First-principles data

Compound  Case  Method  Remark  Average length of the stretching bonds [Å]
(0001) face of beta-Si3N4 carrying 6.0 NH2 sites and 6.0 NH sites per nm²  band of the antisymmetric Si-N stretch of N bonded to Hf and two Si (one mode per cell) at the reacting site after the step N-H* + HfI4 → N-HfI3* + HI, in-plane cell area of 1.5 nm²  DFT-PBEsol  the product may have lower forms  1.710